Simulation summary

- Ti2PtN in R-3m: r2SCAN+SOC density of states within about 0.2 eV of the Fermi level 0.546 states/eV per atom, mean Fermi velocity 3.563 10⁵ m/s
- Pt3Au2Cu in P-3m1: DFT-PBEsol density of states within about 0.2 eV of the Fermi level 0.553 states/eV per atom
- trigonal HfNb3CN3 in #156, at the lattice parameters of HfZr3CN3: DFT-HSE06 density of states within about 0.2 eV of the Fermi level 0.269 states/eV per atom
- rhombohedral InGa4P4Sb in #160, at the lattice parameters of InGa4As4Sb: DFT-PBEsol density of states within about 0.2 eV of the Fermi level 0.118 states/eV per atom